CeSI (space group Pbca), evaluated at temperature T = 600 K by r²SCAN+rVV10 => lattice component of thermal conductivity (κ_l) 0.73 W m-1 K-1, lattice thermal conductivity κ_pure of isotopically pure material 0.74 W m-1 K-1, phonon thermal conductivity for a grain size of 100 nm 0.66 W m-1 K-1, lattice thermal diffusivity α_L 0.56 mm²/s, C_V 1.32 MJ/(m³ K), heat-capacity-weighted mean anharmonic linewidth relative to frequency (%) 4.9
Ni₇CoSi₈ (space group P-1), evaluated at temperature T = 600 K by DFT (r2SCAN) (remark: metallic, and in good metals electrons carry most of the heat; the lattice part leaves out scattering by electrons, so may be too high) => κ_L along a 5.2 W m-1 K-1, phonon thermal conductivity along b 5.1 W m-1 K-1, κ_ph ∥ c 4.9 W m-1 K-1
black P, evaluated at temperature T = 300 K by r²SCAN+rVV10 => lattice component of thermal conductivity (κ_l) 46 W m-1 K-1, lattice thermal conductivity κ_pure of isotopically pure material 46 W m-1 K-1, phonon thermal conductivity for a grain size of 100 nm 23 W m-1 K-1, lattice thermal diffusivity α_L 27 mm²/s, C_V 1.75 MJ/(m³ K), heat-capacity-weighted mean anharmonic linewidth relative to frequency (%) 0.34 [measured: thermal conductivity = 12 W/(m K) (black, polycrystal, 300 K)]
TaFeO₄ (space group P2/c), evaluated at temperature T = 300 K by r²SCAN+U => lattice component of thermal conductivity (κ_l) 9.3 W m-1 K-1, lattice thermal conductivity κ_pure of isotopically pure material 9.3 W m-1 K-1, phonon thermal conductivity for a grain size of 100 nm 5.9 W m-1 K-1, lattice thermal diffusivity α_L 3.3 mm²/s, C_V 2.84 MJ/(m³ K), heat-capacity-weighted mean anharmonic linewidth relative to frequency (%) 1.8
GaMnSe₃ (space group Cmc2₁), evaluated at temperature T = 300 K by r²SCAN+rVV10 (remark: metallic, and in good metals electrons carry most of the heat; the lattice part leaves out scattering by electrons, so may be too high) => lattice component of thermal conductivity (κ_l) 3.8 W m-1 K-1, lattice thermal conductivity κ_pure of isotopically pure material 3.8 W m-1 K-1, phonon thermal conductivity for a grain size of 100 nm 2.7 W m-1 K-1, lattice thermal diffusivity α_L 2.2 mm²/s, C_V 1.72 MJ/(m³ K), heat-capacity-weighted mean anharmonic linewidth relative to frequency (%) 1.5
Ge₃O₄ (space group P4₂/mbc), evaluated at temperature T = 300 K by DFT (r2SCAN) => κ_L along a 7.1 W m-1 K-1, phonon thermal conductivity along b 7.1 W m-1 K-1, κ_ph ∥ c 15 W m-1 K-1
NiFeTi₂Sb₂ (space group R3m), evaluated at temperature T = 300 K by DFT (r2SCAN) => lattice component of thermal conductivity (κ_l) 17 W m-1 K-1, lattice thermal conductivity κ_pure of isotopically pure material 17 W m-1 K-1, phonon thermal conductivity for a grain size of 100 nm 9.0 W m-1 K-1, lattice thermal diffusivity α_L 7.6 mm²/s, C_V 2.23 MJ/(m³ K), heat-capacity-weighted mean anharmonic linewidth relative to frequency (%) 0.46
LiGaSe2 (space group Pna21), at 600 K by DFT (r2SCAN) => lattice component of thermal conductivity (κ_l) 3.4 W m-1 K-1, lattice thermal conductivity κ_pure of isotopically pure material 3.4 W m-1 K-1, phonon thermal conductivity for a grain size of 100 nm 2.1 W m-1 K-1, lattice thermal diffusivity α_L 2.0 mm²/s, C_V 1.72 MJ/(m³ K), heat-capacity-weighted mean anharmonic linewidth relative to frequency (%) 3.3